Computed values

Zr3InB (space group Pm-3m, cubic), boron-site carbon (CB), doped with 12.5% carbon by PBEsol => mean density of states in a window of roughly ±0.4 eV centred on EF 0.580 states/eV per atom
HfTiCu (110) surface (space group P4/nmm, tetragonal), 4.3 Å slab by r2SCAN => average distance from each atom to its closest neighbor 2.487 angstrom, slab thickness between the outermost nuclei 2.061 angstrom, minimum interatomic distance 2.423 angstrom
TiRh5 (space group Cmmm, orthorhombic) by r2SCAN => V/N 13.9 A^3/atom
Ge4Sb2Te5Se (space group Pm, monoclinic) by r2SCAN+rVV10 => V/N 29.5 A^3/atom
V2Se3 (010) surface (space group Cm, monoclinic), 20.6 Å slab by PBEsol => work function 4.75 eV
GaAl7As8 (space group Amm2, orthorhombic), aluminum-site silicon (SiAl) (site 4 of 4), 1 out of 21 by HSE06 (remark: doubtful) => substitutional energy 2.35 eV
In4AlN5 (010) surface (space group Cm, monoclinic), 6.9 Å slab by TM => ionization potential 5.16 eV
ScAu4 (space group C2/m), neutral Au vacancy, 30-atom cell by vdW-DF3-opt2 (remark: doubtful: the average over energy may be far from the value at the Fermi level itself, and can even change the other way) => mean density of states in a window of roughly ±0.4 eV centred on EF 0.327 states/eV per atom
In6Ga4AsP5Sb4 (space group C2, monoclinic) by HSE06 => theoretical band gap Eg 0.55 eV
Sc3Zn2Ga (space group P4/mmm), (110) surface, 9.3 Å film by HSE06 => work function 4.01 eV
VMoN (100) surface (space group P4/nmm, tetragonal), 4.3 Å slab by r2SCAN => mean density of states in a window of roughly ±0.2 eV centred on EF 0.852 states/eV per atom
Al2AsBi (space group I-42d), neutral As-on-Al antisite, 32-atom cell, from the pure elements by PBEsol => formation enthalpy 1.46 eV
Pt9In2Bi (space group P4/mmm, tetragonal), neutral platinum vacancy (VPt) (site 2 of 4), supercell size: 24 atoms by HISS => mean density of states in a window of roughly ±0.4 eV centred on EF 0.303 states/eV per atom
BiGaO3 (001) surface (space group P21/c, monoclinic), 7.5 Å slab by HSE06 => electron affinity (EA) 2.11 eV
MnAu5In (space group P4/mmm, tetragonal), indium-site tin (SnIn), 1 out of 4 by TM => mean density of states in a window of roughly ±0.4 eV centred on EF 0.429 states/eV per atom, near-EF spin polarization -23.31 %, net spin magnetisation per cell 17.83 μB, maximum site-projected spin moment 4.139 μB
La4As2SbBi (space group P2/m), neutral La vacancy (next to 3 As, 1 Bi and 2 Sb), 32-atom cell by MGGAC => mean density of states in a window of roughly ±0.4 eV centred on EF 0.183 states/eV per atom
TaMoN (space group P4/nmm, tetragonal), tantalum-site cadmium (CdTa), 1 out of 8 by PBEsol => mean density of states in a window of roughly ±0.4 eV centred on EF 0.302 states/eV per atom
TiTaO4 (010) surface (space group P21/c, monoclinic), 9.4 Å slab by HSE12s (remark: doubtful: it includes the strain energy of another functional's geometry) => γ_surf 1.23 J/m2
HfZrSbAs (space group P63mc, hexagonal), neutral antimony vacancy (VSb), 32-atom cell, chemical potentials of the pure elements by HSE06 (remark: doubtful: it includes the strain energy of another functional's geometry) => formation enthalpy 3.92 eV
TaMoFe4 (space group F-43m), Mn substituting for Mo, 1 in 4 by r2SCAN => lattice constant a 6.812 angstrom, mean distance between the dopant and its 16 nearest neighbours 2.844 angstrom, lattice volume change on a per-atom basis -0.429 %
SrRhZn (space group Pnma, orthorhombic) by HSE06 (remark: doubtful: it includes the strain energy of another functional's geometry) => E_form -0.39 eV/atom
TaSnS4 (space group C2/m, monoclinic), two-dimensional crystal, 2 ML by rVV10 => theoretical band gap Eg 0.00 eV
RhNi4 (110) surface (space group I4/m, tetragonal), 11.9 Å slab by LDA => magnetic moment 0.66 μB/atom
LaIr4Zn8 (space group C2/m), In substituting for Zn (next to 4 Ir and 6 Zn), 1 in 16 by PBEsol => substitutional energy 0.42 eV